When orthorhombic Y-Ir-Cu compound Y2Ir2Cu in Immm, #71 (-4.5% strain along [010], no Poisson relaxation) is calculated with r2SCAN, the N(E) within ~0.2 eV of EF is 0.640 states/eV per atom, the energy difference ΔE with respect to the unstrained lattice is 29.56 meV/atom and the uniaxial normal stress (compression negative) is -11.38 GPa.
We ran HISS on cubic Mo-Ru-Co compound Mo6RuCo in Pm-3, #200 and found that its N(E) within ~0.2 eV of EF is 0.501 states/eV per atom, its spin polarization ratio near the Fermi energy is 13.78 % and its largest atomic spin magnetic moment is 2.374 Bohr magnetons.
We ran HSE06 on VMo2SiC4 in P3m1 and found that its N(E) within ~0.2 eV of EF is 0.253 states/eV per atom.
We ran r2SCAN on orthorhombic Y-Pt-Al compound Y2PtAl in Amm2, #38 and found that its N(E) within ~0.2 eV of EF is 0.909 states/eV per atom, its average band velocity magnitude at EF is 2.574 10⁵ m/s, its unscreened plasma energy averaged over polarisation directions is 2.857 eV and its ρ0λ averaged over transport directions is 18.76 10⁻¹⁶ Ω m².
We ran HSEsol+SOC on YHfZr2N in P4/mmm and found that its N(E) within ~0.2 eV of EF is 0.778 states/eV per atom.
We ran SOGGA on cubic Ti-Ta-W-Al compound TiTaWAl in F-43m, #216 (remark: doubtful: the average over energy may be far from the value at the Fermi level itself, and can even change the other way) and found that its N(E) within ~0.2 eV of EF is 0.345 states/eV per atom.
When Bi2ScInO in P4/mmm is calculated with r2SCAN+rVV10, the N(E) within ~0.2 eV of EF is 0.435 states/eV per atom.
We ran AM05 on orthorhombic Ti-Pt-Au compound TiPtAu2 in Cmcm, #63 and found that its N(E) within ~0.2 eV of EF is 0.771 states/eV per atom.
We ran r2SCAN on orthorhombic Ni-Cu-Al compound NiCu2Al3 in Cmmm, #65 (lattice fixed to that of PtCu2Al3) and found that its N(E) within ~0.2 eV of EF is 0.236 states/eV per atom and its ρ0λ averaged over transport directions is 11.54 10⁻¹⁶ Ω m².
When rhombohedral Sr-Ir-Zn compound SrIrZn2 in R3m, #160 (ε_biax = -1.5% in the (0001) plane) is calculated with HSE06, the N(E) within ~0.2 eV of EF is 0.318 states/eV per atom, the average band velocity magnitude at EF is 5.423 10⁵ m/s, the energy difference ΔE with respect to the unstrained lattice is 6.925 meV/atom and the mean biaxial stress (tension positive) is -3.300 GPa.
When tetragonal Pd5AgS (palladium silver sulfide) in P4/mmm, #123 is calculated with r2SCAN (remark: doubtful), the N(E) within ~0.2 eV of EF is 0.499 states/eV per atom.
We ran r2SCAN+rVV10 on orthorhombic La-Ni-Cu compound La2NiCu in Amm2, #38 and found that its N(E) within ~0.2 eV of EF is 0.929 states/eV per atom and its average band velocity magnitude at EF is 3.341 10⁵ m/s.
We ran rev-vdW-DF2 on orthorhombic dihafnium nitride in Pnnm, #58 and found that its N(E) within ~0.2 eV of EF is 0.403 states/eV per atom.
When Ag5Al in P4/mmm is calculated with WC, the N(E) within ~0.2 eV of EF is 0.292 states/eV per atom.
When HfZrSbN in P-6m2 is calculated with r2SCAN-L, the N(E) within ~0.2 eV of EF is 0.396 states/eV per atom.
When tetragonal Mo-Ru-Ag compound Mo2RuAg in P4mm, #99 is calculated with HSE06, the N(E) within ~0.2 eV of EF is 0.605 states/eV per atom and the average band velocity magnitude at EF is 3.590 10⁵ m/s.